DFT results

Within r2SCAN, glaserite-type Cs$_3$NaMo$_2$O$_8$ is found to have a CBM effective mass of 7.00 m₀. Within r2SCAN, CaLaPd$_5$Ge$_2$ in P4/mmm, no. 123 is found to have a small-sphere absorption in water over the 400–700 nm range of 20 μm²/μm³ and a small-sphere absorption in water over the 700–1350 nm range of 6.7 μm²/μm³.